Calculated properties

## amorphous ternary oxide containing indium and zinc in a mole ratio of 1 to 5, Zn atom (neighbours O at 1.89, 1.91 and 1.94 Å; nearest metal Zn at 2.71 Å; 1.85 Å from the defect) at an O vacancy (charge +2; the missing O was bonded to 4 Zn; nearest metals Zn at 1.9 Å, Zn at 1.9 Å, Zn at 2.1 Å, Zn at 2.3 Å and Zn at 3.4 Å)
r²SCAN results
remark: not checked against measurements; a learned potential made the glass; includes a lasting rearrangement of the glass; without the cell's charged background, about 0.2 eV higher per unit of positive charge; with the core hole its sign may differ
initial-state Zn 1s core-level binding energy shift relative to the Zn average in the defect-free film: 1.01 eV
Zn 1s binding energy shift in the initial-state approximation, relative to the same atom without the defect: 0.83 eV

## amorphous phase of In-Ga-Zn-O with 1:2:1 cation stoichiometry, Zn atom (bonded to 4 O; 3.09 Å from the defect) at an O vacancy (charge 0; the missing O was bonded to 1 In and 2 Ga; nearest metals Ga at 1.6 Å, Ga at 1.6 Å, In at 2.9 Å, Ga at 3.1 Å and Zn at 3.1 Å)
r²SCAN results
remark: not checked against measurements; a learned potential made the glass; with the core hole its sign may differ
initial-state Zn 1s core-level binding energy shift relative to the Zn average in the defect-free film: 0.25 eV
Zn 1s binding energy shift in the initial-state approximation, relative to the same atom without the defect: -0.08 eV

## amorphous InGaZnO4 of low density (5.53 g/cm³), Zn atom (bonded to 4 O and 1 H; to 4 O without the defect; 1.81 Å from the defect) at an O vacancy holding two H (charge 0; as two H on metals; the missing O was bonded to 3 In and 1 Ga; nearest metals Ga at 1.9 Å, In at 2.3 Å, In at 2.4 Å, In at 2.8 Å and Zn at 3.3 Å)
r²SCAN results
remark: not checked against measurements; a learned potential made the glass; includes a lasting rearrangement of the glass; with the core hole its sign may differ
initial-state Zn 1s core-level binding energy shift relative to the Zn average in the defect-free film: -0.23 eV
Zn 1s binding energy shift in the initial-state approximation, relative to the same atom without the defect: 0.09 eV

## amorphous phase of In-Ga-Zn-O with 1:1:4 cation stoichiometry, Zn atom (bonded to 4 O; 3.96 Å from the defect) at an O vacancy (charge 0; the missing O was bonded to 1 In and 2 Zn; nearest metals Zn at 1.6 Å, Zn at 1.7 Å, In at 1.8 Å, Zn at 2.8 Å and In at 3.0 Å)
r²SCAN results
remark: not checked against measurements; a learned potential made the glass; with the core hole its sign may differ
initial-state Zn 1s core-level binding energy shift relative to the Zn average in the defect-free film: -0.08 eV
Zn 1s binding energy shift in the initial-state approximation, relative to the same atom without the defect: -0.15 eV

## amorphous phase of In-Ga-Zn-O with 1:1:2 cation stoichiometry, Zn atom (bonded to 4 O; 2.35 Å from the defect) at an O vacancy with one H 3.1 Å away (charge -1; as H on metal; the missing O was bonded to 1 In, 1 Ga and 2 Zn; the metals nearest to the vacant site are In at 1.7 Å, In at 2.1 Å, Zn at 2.2 Å, Ga at 2.7 Å and Zn at 3.2 Å)
r²SCAN results
remark: not checked against measurements; a learned potential made the glass; metals trap two of the electrons, and in HSE06 such forms are almost never as stable as charge +1; includes a lasting rearrangement of the glass; without the cell's charged background, about 0.2 eV higher per unit of positive charge; with the core hole its sign may differ
initial-state Zn 1s core-level binding energy shift relative to the Zn average in the defect-free film: 0.09 eV
Zn 1s binding energy shift in the initial-state approximation, relative to the same atom without the defect: 0.29 eV

## amorphous Ga-Zn oxide (Ga:Zn = 1:2), Zn atom (bonded to 3 O and 1 H; to 4 O without the defect; 1.75 Å from the defect) at an O vacancy holding one H (charge +1; as H on metal; the missing O was bonded to 1 Ga and 2 Zn; nearest metals Ga at 1.8 Å, Zn at 1.9 Å, Zn at 2.6 Å, Zn at 3.4 Å and Ga at 3.4 Å)
r²SCAN results
remark: not checked against measurements; a learned potential made the glass; without the cell's charged background, about 0.2 eV higher per unit of positive charge; with the core hole its sign may differ
initial-state Zn 1s core-level binding energy shift relative to the Zn average in the defect-free film: 0.77 eV
Zn 1s binding energy shift in the initial-state approximation, relative to the same atom without the defect: 0.86 eV

## amorphous ternary oxide containing indium and zinc in a mole ratio of 1 to 1, Zn atom (bonded to 4 O; 3.66 Å from the defect) (the lower in shift of 2 such) at an O vacancy holding one H (charge -1; as H on metal; the missing O was bonded to 1 In and 2 Zn; nearest metals Zn at 1.7 Å, Zn at 1.9 Å, In at 2.1 Å, Zn at 3.3 Å and Zn at 3.5 Å)
r²SCAN results
remark: not checked against measurements; a learned potential made the glass; it may ionize in a larger cell; metals trap two of the electrons, and in HSE06 such forms are almost never as stable as charge +1; without the cell's charged background, about 0.2 eV higher per unit of positive charge; with the core hole its sign may differ
initial-state Zn 1s core-level binding energy shift relative to the Zn average in the defect-free film: 0.07 eV
Zn 1s binding energy shift in the initial-state approximation, relative to the same atom without the defect: 0.04 eV

## amorphous phase of In-Ga-Zn-O with 3:1:2 cation stoichiometry, Zn atom (bonded to 4 O; 2.43 Å from the defect) at an O vacancy holding two H (charge +2; as one H on metal and a hydroxyl; the missing O was bonded to 4 In; nearest metals In at 2.1 Å, In at 2.3 Å, In at 2.3 Å, In at 2.6 Å and Ga at 3.5 Å)
r²SCAN results
remark: not checked against measurements; a learned potential made the glass; without the cell's charged background, about 0.2 eV higher per unit of positive charge; with the core hole its sign may differ
initial-state Zn 1s core-level binding energy shift relative to the Zn average in the defect-free film: -0.16 eV
Zn 1s binding energy shift in the initial-state approximation, relative to the same atom without the defect: 0.21 eV

## amorphous phase of In-Ga-Zn-O with 5:1:3 cation stoichiometry, Zn atom (bonded to 4 O; 3.54 Å from the defect) at an O vacancy holding one H (charge +1; as H on metal; the missing O was bonded to 3 In and 1 Zn; nearest metals Zn at 1.9 Å, In at 2.1 Å, In at 2.2 Å, In at 2.8 Å and Zn at 3.0 Å)
r²SCAN results
remark: not checked against measurements; a learned potential made the glass; without the cell's charged background, about 0.2 eV higher per unit of positive charge; with the core hole its sign may differ
initial-state Zn 1s core-level binding energy shift relative to the Zn average in the defect-free film: -0.19 eV
Zn 1s binding energy shift in the initial-state approximation, relative to the same atom without the defect: 0.06 eV

## amorphous In-Ga-Zn oxide (In:Ga:Zn = 3:2:1), Zn atom (bonded to 4 O; 3.68 Å from the defect) at interstitial H (charge -1; as a hydroxyl; nearest metals In at 2.6 Å, Ga at 2.6 Å, In at 2.6 Å, In at 2.6 Å and Ga at 2.9 Å)
r²SCAN results
remark: not checked against measurements; a learned potential made the glass; it may ionize in a larger cell; metals trap two of the electrons, and in HSE06 such forms are almost never as stable as charge +1; without the cell's charged background, about 0.2 eV higher per unit of positive charge; with the core hole its sign may differ
initial-state Zn 1s core-level binding energy shift relative to the Zn average in the defect-free film: 0.33 eV
Zn 1s binding energy shift in the initial-state approximation, relative to the same atom without the defect: 0.03 eV

## amorphous ternary oxide containing indium and zinc in a mole ratio of 1 to 2, Zn atom (bonded to 3 O and 1 H; to 4 O without the defect; 1.73 Å from the defect) at an O vacancy holding two H (charge 0; as two H on metals; the missing O was bonded to 2 In and 2 Zn; nearest metals In at 2.1 Å, Zn at 2.2 Å, Zn at 2.4 Å, In at 2.8 Å and Zn at 3.0 Å)
r²SCAN results
remark: not checked against measurements; a learned potential made the glass; includes a lasting rearrangement of the glass; with the core hole its sign may differ
initial-state Zn 1s core-level binding energy shift relative to the Zn average in the defect-free film: 0.56 eV
Zn 1s binding energy shift in the initial-state approximation, relative to the same atom without the defect: -0.12 eV

## amorphous phase of In-Ga-Zn-O with 2:1:3 cation stoichiometry, Zn atom (bonded to 4 O; 3.18 Å from the defect) at an O vacancy (charge 0; the missing O was bonded to 2 In, 1 Ga and 1 Zn; nearest metals In at 2.3 Å, In at 2.4 Å, Zn at 2.5 Å, Ga at 3.0 Å and Zn at 3.2 Å)
r²SCAN results
remark: not checked against measurements; a learned potential made the glass; with the core hole its sign may differ
initial-state Zn 1s core-level binding energy shift relative to the Zn average in the defect-free film: 0.51 eV
Zn 1s binding energy shift in the initial-state approximation, relative to the same atom without the defect: 0.21 eV